DFT results

Within DFT-PBEsol, one adsorbed Ti atom on a (111)-oriented Au substrate compressed by 1.5% along both in-plane directions (remark: the same calculation in r2SCAN+rVV10 missed its lab check on metal adatoms; the adatom is metastable, as it's lower once it enters or rearranges the surface) is found to have an adsorption energy relative to the free atom (negative = bound) of -4.160 eV. Within DFT-HSE06, the Si_Ga–Va_Ga pair in 3C-GaP (charge 0, spin 1, about Cs symmetry, nucleus: P with 4 Ga at 2.36 to 2.38 Å, 3.84 Å from the atom with the most spin, mean of 2 alike) (remark: the isotropic part lacks core polarization) is found to have an isotropic ³¹P hyperfine coupling constant of 17.9 MHz and a ³¹P anisotropic hyperfine coupling constant b (A∥ = a + 2b) of 8.85 MHz.